Calculated properties

Calculations on the (110) surface of CsKSiH6 (space group F-43m) (11.4 Å film) with HSE06 yield a surface energy of 0.15 J/m2.

With r2SCAN+D4, we obtain for the (100) surface of CaZnGa3 (space group I-4m2) (6.2 Å film) a surface energy of 1.12 J/m2.

Calculations on the (110) surface of Pd3InSn2 (space group Cmcm) (12.2 Å film) with HSE06 (remark: doubtful: it includes the strain energy of another functional's geometry) yield a surface energy of 1.02 J/m2.

Calculations on the (110) surface of Ra2LaOsO6 (space group Fm-3m) (9.1 Å film) with r2SCAN (remark: not the ground state) yield a surface energy of 1.31 J/m2.

With PBEsol, we obtain for a (10-10)-oriented surface of trigonal SnTe2 (space group P-3m1, trigonal) (11.1 Å film) a surface energy of 0.43 J/m2.

Calculations on a (010)-oriented surface of orthorhombic SrLa7 (space group Immm, orthorhombic) (11.4 Å film) with SevenNet-0 (machine-learned potential) yield a surface energy of 0.30 J/m2.

With PET-MAD-S 1.6 (machine-learned potential), we obtain for the (10-11) surface of Li2BaCd2Ge2 (space group R-3m) (7.8 Å film) a surface energy of 0.73 J/m2.

With LDA, we obtain for a (110)-oriented surface of cubic MgTaRu2 (space group Fm-3m, cubic) (4.4 Å film) (remark: doubtful: it includes the strain energy of another functional's geometry) a surface energy of 2.45 J/m2.

Calculations on a (110)-oriented surface of tetragonal MnNi2Al3 (space group P4/mmm, tetragonal) (4.0 Å film) with LDA (remark: doubtful: it includes the strain energy of another functional's geometry) yield a surface energy of 2.10 J/m2.

Calculations on a (010)-oriented surface of monoclinic Cs2PbZn2S4 (space group C2/m, monoclinic) (8.1 Å film) with SG4 (remark: doubtful: it includes the strain energy of another functional's geometry) yield a surface energy of 0.30 J/m2.

With PET-MAD-S 1.6 (machine-learned potential), we obtain for the (001) surface of Hf5NbRu6 (space group Immm) (13.6 Å film) a surface energy of 2.37 J/m2.

Calculations on the (010) surface of Sr2Ga2Al (space group C2/m) (6.9 Å film) with WC (remark: doubtful: it includes the strain energy of another functional's geometry) yield a surface energy of 0.93 J/m2.

With LDA, we obtain for the (10-10) surface of Mg3Y3Cu2Ga (space group P-62m) (19.3 Å film) (remark: doubtful: it includes the strain energy of another functional's geometry) a surface energy of 1.29 J/m2.

With PBEsol, we obtain for a (100)-oriented surface of orthorhombic MgPb2Sn2Se5 (space group Imm2, orthorhombic) (8.3 Å film) a surface energy of 0.35 J/m2.

With HSE06, we obtain for a (010)-oriented surface of monoclinic LiLa2SbO6 (space group P21/c, monoclinic) (5.7 Å film) a surface energy of 1.14 J/m2.

Calculations on a (001)-oriented surface of monoclinic Ba2SnTe3 (space group C2/c, monoclinic) (18.1 Å film) with HISS (remark: doubtful: it includes the strain energy of another functional's geometry) yield a surface energy of 0.28 J/m2.